Calculated properties

Calculations on orthorhombic GeSe2 (Fdd2, orthorhombic) ((100) in-plane biaxial strain of +2.4%) with PBEsol yield a ΔE vs. the undeformed cell of 2.326 meV per atom and an average in-plane normal stress (+ tensile, − compressive) of 0.650 GPa.
Calculations on tetragonal Cs2O4U (I4/mmm, tetragonal) (+2.25% (001) biaxial strain, out-of-plane dimension fixed) with r2SCAN yield a ΔE vs. the undeformed cell of 10.13 meV per atom and an average in-plane normal stress (+ tensile, − compressive) of 3.250 GPa.
Calculations on orthorhombic Cs2Cu2Te4Zr (C222, orthorhombic) ((001) in-plane biaxial strain of -2.25%) with WC yield a ΔE vs. the undeformed cell of 6.132 meV per atom and an average in-plane normal stress (+ tensile, − compressive) of -1.470 GPa.
With MACE-MPA-0 (machine-learned potential), we obtain for orthorhombic AgAlInSc (Pmmm, orthorhombic) (under uniaxial strain of +0.75% in the [010] direction) a ΔE vs. the undeformed cell of 0.236 meV per atom and a longitudinal stress in uniaxial tension (+) or compression (−) of 0.514 GPa.
Calculations on rhombohedral In2Li3 (R-3m, rhombohedral) ((0001) in-plane biaxial strain of +0.5%) with PET-OMat-S (machine-learned potential) yield a ΔE vs. the undeformed cell of 0.275 meV per atom and an average in-plane normal stress (+ tensile, − compressive) of 0.448 GPa.
With PET-OMat-S (machine-learned potential), we obtain for monoclinic BaBi4CaSr2Zn2 (Cm, monoclinic) (+3% (001) biaxial strain, out-of-plane dimension fixed) a ΔE vs. the undeformed cell of 13.85 meV per atom and an average in-plane normal stress (+ tensile, − compressive) of 1.973 GPa.
With PET-MAD-S 1.6 (machine-learned potential), we obtain for Ti8Al4CN3 (P-3m1) (-1% uniaxial strain along [1-100]) a ΔE vs. the undeformed cell of 1.122 meV per atom and a longitudinal stress in uniaxial tension (+) or compression (−) of -2.719 GPa.
With PET-OMat-S (machine-learned potential), we obtain for PbMn2Cl6 (P-31m) (-1% uniaxial strain along [0001]) a ΔE vs. the undeformed cell of 0.217 meV per atom and a longitudinal stress in uniaxial tension (+) or compression (−) of -0.263 GPa.
Calculations on orthorhombic As4GaIn3 (Amm2, orthorhombic) ((001) in-plane biaxial strain of +3%) with r2SCAN yield a ΔE vs. the undeformed cell of 15.18 meV per atom and an average in-plane normal stress (+ tensile, − compressive) of 2.759 GPa.
Calculations on monoclinic CaGa4O7 (C2/c, monoclinic) (under uniaxial strain of +1.6% in the [100] direction) with GFN1-xTB (tight binding) yield a ΔE vs. the undeformed cell of 1.191 meV per atom and a longitudinal stress in uniaxial tension (+) or compression (−) of 1.793 GPa.
With PBEsol, we obtain for B20 RuGe (P213) (+1.5% uniaxial strain along [001]) a ΔE vs. the undeformed cell of 1.383 meV per atom and a longitudinal stress in uniaxial tension (+) or compression (−) of 2.190 GPa.
With r2SCAN, we obtain for orthorhombic Cs2NiRh2S4 (Cmme, orthorhombic) ((001) in-plane biaxial strain of -1.6%) a ΔE vs. the undeformed cell of 2.902 meV per atom and an average in-plane normal stress (+ tensile, − compressive) of -1.052 GPa.